Computed values

K₂ZnI₂Br₂ (space group Ama2) by r2SCAN+rVV10 -> EFG Vzz (Zn) 0.197 ×10²¹ V/m², zinc electric field gradient (EFG) asymmetry parameter 0.53, magnitude of CQ(Zn) 0.581 MHz, highest Zn NQR frequency 0.166 MHz, EFG Vzz (I) 30.9 ×10²¹ V/m², iodine electric field gradient (EFG) asymmetry parameter 0.15
CsTl₂SbO₄ (space group Pmn2₁) by r2SCAN+rVV10 -> EFG Vzz (Cs) -7.71 ×10²¹ V/m², cesium electric field gradient (EFG) asymmetry parameter 0.62, magnitude of CQ(Cs) 0.640 MHz, highest Cs NQR frequency 0.131 MHz, EFG Vzz (Tl) -9.26 ×10²¹ V/m², thallium electric field gradient (EFG) asymmetry parameter 0.32
Zr₃Rh₄Cu (space group Pmmm) by r²SCAN -> EFG Vzz (Cu) -2.83 ×10²¹ V/m², copper electric field gradient (EFG) asymmetry parameter 0.05, magnitude of CQ(Cu) 15.0 MHz, highest Cu NQR frequency 7.53 MHz
YCu₂Ga₃ (space group P6/mmm) by r²SCAN -> EFG Vzz (Ga) -3.93 ×10²¹ V/m², gallium electric field gradient (EFG) asymmetry parameter 0.51, magnitude of CQ(Ga) 16.2 MHz, highest Ga NQR frequency 8.46 MHz